Simulation summary

formula; symmetry; system; theory; remark; result
Ni₅Pb intermetallic; Cmmm; -; PBEsol+DMFT; -; "largest lasting moment of a d shell in the paramagnet 0.236 μB; largest instantaneous moment of a d shell 1.018 μB; mass enhancement of the quasiparticles 1.969"
L10 FePt; P4/mmm; at 12 GPa; PBEsol+DMFT; -; "largest lasting moment of a d shell in the paramagnet 2.506 μB; largest instantaneous moment of a d shell 2.767 μB"
NbSe; P63/mmc; -; PBEsol+DMFT; -; "largest lasting moment of a d shell in the paramagnet 0.163 μB; largest instantaneous moment of a d shell 1.729 μB; mass enhancement of the quasiparticles 1.153"
lanthanum cobalt germanide LaCoGe₃; I4mm; -; PBEsol+DMFT; -; "largest lasting moment of a d shell in the paramagnet 0.087 μB; largest instantaneous moment of a d shell 1.370 μB; mass enhancement of the quasiparticles 1.135"
zirconium palladium silicide Zr₂Pd₃Si; R3̄m; -; PBEsol+DMFT; -; "largest lasting moment of a d shell in the paramagnet 0.026 μB; largest instantaneous moment of a d shell 0.791 μB; mass enhancement of the quasiparticles 1.011"
tin molybdenum oxide SnMoO₄; I4₁md; -; PBEsol+DMFT; not the ground state; "largest lasting moment of a d shell in the paramagnet 1.750 μB; largest instantaneous moment of a d shell 2.159 μB"
Fe2Co4NiPtB4; Amm2; -; PBEsol+DMFT; -; "largest lasting moment of a d shell in the paramagnet 1.642 μB; largest instantaneous moment of a d shell 2.234 μB"
hafnium niobium oxide HfNb₃O₆; R3̄; -; PBEsol+DMFT; -; "largest lasting moment of a d shell in the paramagnet 0.054 μB; largest instantaneous moment of a d shell 1.514 μB"
MoB4; P63/mmc; -; PBEsol+DMFT; -; "largest lasting moment of a d shell in the paramagnet 0.000 μB; largest instantaneous moment of a d shell 1.712 μB; mass enhancement of the quasiparticles 1.046"
Ba2SrRuO6; I4/m; -; PBEsol+DMFT; not the ground state; "largest lasting moment of a d shell in the paramagnet 1.394 μB; largest instantaneous moment of a d shell 2.072 μB; mass enhancement of the quasiparticles 2.201"
zirconium molybdenum silicide ZrMoSi; Fmmm; -; PBEsol+DMFT; -; "largest lasting moment of a d shell in the paramagnet 0.122 μB; largest instantaneous moment of a d shell 1.783 μB; mass enhancement of the quasiparticles 1.086"
Lu₂ZrRh intermetallic; P4/mmm; -; PBEsol+DMFT; -; "largest lasting moment of a d shell in the paramagnet 0.073 μB; largest instantaneous moment of a d shell 1.185 μB; mass enhancement of the quasiparticles 1.023"
Cu₄S₃O; I4̄2m; under an applied pressure of 7.5 GPa; PBEsol+DMFT; -; "largest lasting moment of a d shell in the paramagnet 0.027 μB; largest instantaneous moment of a d shell 0.540 μB; mass enhancement of the quasiparticles 1.035"
silver titanium telluride Ag₄TiTe₄; I4̄2m; -; PBEsol+DMFT; -; "largest lasting moment of a d shell in the paramagnet 0.027 μB; largest instantaneous moment of a d shell 1.615 μB"
LaMnFeSn₂ intermetallic; I4̄m2; -; PBEsol+DMFT; not the ground state; "largest lasting moment of a d shell in the paramagnet 3.568 μB; largest instantaneous moment of a d shell 3.703 μB"
chromium monogermanide; P2₁3; under biaxial strain of +0.5% in the (001) plane; PBEsol+DMFT; -; "largest lasting moment of a d shell in the paramagnet 1.358 μB; largest instantaneous moment of a d shell 2.433 μB; mass enhancement of the quasiparticles 2.710"
CaMn2As2; P21/m; -; PBEsol+DMFT; -; "largest lasting moment of a d shell in the paramagnet 2.525 μB; largest instantaneous moment of a d shell 2.998 μB"
pyrite-type nickel diphosphide; -; -; PBEsol+DMFT; -; "largest lasting moment of a d shell in the paramagnet 0.044 μB; largest instantaneous moment of a d shell 1.045 μB; mass enhancement of the quasiparticles 1.070"
Mg₂CoZn₂Cu intermetallic; C2/m; -; PBEsol+DMFT; -; "largest lasting moment of a d shell in the paramagnet 0.229 μB; largest instantaneous moment of a d shell 1.331 μB; mass enhancement of the quasiparticles 1.280"
α-TiPt; -; +4.5% uniaxial deformation along [001]; PBEsol+DMFT; -; "largest lasting moment of a d shell in the paramagnet 0.195 μB; largest instantaneous moment of a d shell 1.616 μB; mass enhancement of the quasiparticles 1.197"
vanadium lead oxide VPbO₂; R3̄m; -; PBEsol+DMFT; -; "largest lasting moment of a d shell in the paramagnet 1.945 μB; largest instantaneous moment of a d shell 2.157 μB"
manganese iron germanide MnFe₂Ge₃; Cmmm; -; PBEsol+DMFT; -; "largest lasting moment of a d shell in the paramagnet 2.274 μB; largest instantaneous moment of a d shell 2.766 μB"
Ti₃V₃C₅N; P4/mmm; -; PBEsol+DMFT; -; "largest lasting moment of a d shell in the paramagnet 0.424 μB; largest instantaneous moment of a d shell 1.780 μB; mass enhancement of the quasiparticles 1.280"
titanium niobium oxide TiNbO₄; I4̄m2; +2% uniaxial deformation along [001]; PBEsol+DMFT; -; "largest lasting moment of a d shell in the paramagnet 0.785 μB; largest instantaneous moment of a d shell 1.357 μB; mass enhancement of the quasiparticles 3.577"